Computed values

Compound & Case & Method & Remark & Mean nearest-neighbour distance of scandium [Å] & Minimum nearest-neighbor bond length d$_{min}$ of Sc [Å] & Maximum nearest-neighbour distance of Sc [Å] & Displacement of the Sc atom from its ideal lattice site [Å] & Average first-nearest-neighbor (1NN) distance at the host site prior to substitution [Å] & Average linear lattice strain if the cell were allowed to relax [%] \\
\hline
In$_{2}$O$_{3}$ (cubic, Ia-3) with 6.25% Sc occupancy of the In sublattice (1.9×10²¹ cm⁻³) & periodic array of neutral dopants, site beside 6 O, at the undoped r2SCAN lattice, site symmetry 2 & r2SCAN & not checked against measurements; another form is close in energy, and other methods may prefer it & 2.149 & 2.096 & 2.205 & 0.00 & 2.189 & -0.161 \\